Simulation summary

When Zn2MnTeO6 (space group C2/c) is calculated with r²SCAN+U, the elastic constant (C44) is 65.6 GPa, the elastic constant (C55) is 43.6 GPa, the elastic constant (C66) is 29.8 GPa, the elastic constant (C15) is -4.6 GPa, the elastic constant (C25) is 12.8 GPa and the elastic constant (C35) is -18.3 GPa.
When Hf2InN (space group #160) is calculated with r²SCAN, the nearest neighbours (Hf–N) is 2.23 Å and the nearest neighbours (Hf–In) is 3.08 Å.
We ran r²SCAN on Al4Ir3La2Zn (space group #115) and found that its states at Fermi level with spin-orbit coupling is 0.68 per eV per atom and its cohesive energy with spin-orbit coupling is 5.06 eV/atom.
When NbPdTe2 (space group #14) is calculated with r²SCAN+rVV10, the formation energy is -0.5 eV per atom.
We ran r²SCAN on CMnY2Zn (space group #123) and found that its formation energy is -0.4 eV per atom.
We ran r²SCAN+rVV10 on KNaCa2Cl6 (space group R3) and found that its electron mass (in the ab plane) is 0.45 m_e and its electron mass (along c) is 0.50 m_e.
We ran r²SCAN on Si5V6 (space group #72) and found that its resistivity times mean free path along worst axis is 30.9 ×10⁻¹⁶ Ω m² and its spin polarisation of current is -1 %.
We ran r²SCAN on Y2AgIn2 (space group C2/m) and found that its electrons per atom (filled shells, Y 4d) is 1.9, its band centre from the Fermi level (filled shells, Y 4d) is -1.75 eV, its electrons per atom (filled shells, Ag 4d) is 9.7, its band centre from the Fermi level (filled shells, Ag 4d) is -5.16 eV, its electrons per atom (filled shells, In 5s) is 1.2 and its band centre from the Fermi level (filled shells, In 5s) is -5.80 eV.
When La4RuPd2 (space group C2/m) is calculated with r²SCAN, the states at the Fermi level is 0.65 per eV per atom.
We ran r²SCAN+rVV10 on Rb2CdPuSe4 (space group P2/m) and found that its electron density of states mass is 10 m_e, its effective density of conduction states at 300 K is 7.9e+20 per cm³, its distance to the next conduction band of its spin is 0.00 eV, its hole mass is 2.5 m_e, its hole density of states mass is 5.8 m_e and its effective density of valence states at 300 K is 3.5e+20 per cm³.
When Hf2Co2PdAl5 (space group P4/mbm) is calculated with r²SCAN, the mean Bader charge (Hf) is 1.43 e, the mean Bader charge (Co) is -3.13 e, the mean Bader charge (Pd) is -1.49 e and the mean Bader charge (Al) is 0.98 e.
When Ga4In5 (space group #12) is calculated with r²SCAN, the reflectance (450 nm) is 87 %, the reflectance (550 nm) is 86 %, the reflectance (633 nm) is 85 % and the reflectance (650 nm) is 85 %.